{"formula": "CaCu2Se2", "sg": "P-3m1, trigonal", "xc": "SevenNet-0 (machine-learned potential)", "shear modulus (VRH average) [GPa]": 12.97, "aggregate Young's modulus Y (VRH) [GPa]": 36.31, "stiffness matrix element C11 [GPa]": 88.45, "stiffness matrix element C12 [GPa]": 47.49, "stiffness matrix element C13 [GPa]": 43.35, "stiffness matrix element C33 [GPa]": 98.18}
{"formula": "Zr5VC6", "sg": "P-3m1", "xc": "r²SCAN", "volume per atom [Å³ per atom]": 12.4}
{"formula": "CdZn3Se2STe", "sg": "Cm, monoclinic", "xc": "r²SCAN", "direction-averaged hole mass mh (harmonic mean) [m₀]": 0.296}
{"formula": "cesium lead tribromide", "sg": "R-3c, rhombohedral", "case": "+3% (0001) biaxial strain", "xc": "GW (G₀W₀@r2SCAN)", "theoretical bandgap [eV]": 3.38}